Simulation summary

DFT-r2SCAN run on Ga2Ru3B2 (Cmmm, #65), keeping the Ru3Al2B2 lattice finished: average nearest-neighbor distance = 2.238 Å, average distance from the Ga site to its 14 nearest neighbors = 2.724 Å
optB86b-vdW run on monoclinic indium monoselenide (remark: doubtful: it includes the strain energy of another functional's geometry) finished: ΔEf = -0.47 eV/atom; vs observed: InSe (phase not stated): formation enthalpy = -0.607 eV/atom (298 K)
DFT-HSE06 run on SrZnTi2N4 (P4mm) finished: ΔEf = -1.06 eV/atom
EV93 run on HgMg5Se4Te2 (P3m1) finished: mh* (harmonic average over directions) = 0.489 m_e